trigonal Cu2RhMg3 (space group P-3m1, No. 164), (10-10) surface, 7.6 Å film; DFT-HSE06 (remark: doubtful: it includes the strain energy of another functional's geometry); surface formation energy: 1.22 J m-2